DFT results

Calculations on splitting of Al(CH3)Br* into AlBr* + CH3* on the mixed aluminum/scandium-terminated Al3Sc(111) surface with optB88-vdW//rev-vdW-DF2 (remark: the same calculation in rev-vdW-DF2 missed its lab check) yield an E_a from the adsorbed reactant of 1.18 eV. Calculations on the reaction SiCl3F* → SiCl2F* + Cl* on Si-terminated CoSi2(111) with optB88-vdW//rev-vdW-DF2 (remark: the same calculation in rev-vdW-DF2 missed its lab check) yield an E_a from the adsorbed reactant of 1.16 eV and a transition-state energy relative to the gas-phase reactant of 0.66 eV. With optB88-vdW//rev-vdW-DF2, we obtain for the bond-breaking step that turns adsorbed CH3CNCH3 into adsorbed CH3CNCH2 plus hydrogen adatom on Al/Rh-terminated RhAl(110) (remark: the same calculation in rev-vdW-DF2 missed its lab check) an E_a from the adsorbed reactant of 1.34 eV. Calculations on Ir(CH2CHCH2)(CO)3* → Ir(CO)3* + CH2CHCH2* on Si-terminated IrSi(011) (b < a < c) with RPBE//rev-vdW-DF2 yield an E_a from the adsorbed reactant of 0.08 eV and a transition-state energy relative to the gas-phase reactant of -0.94 eV.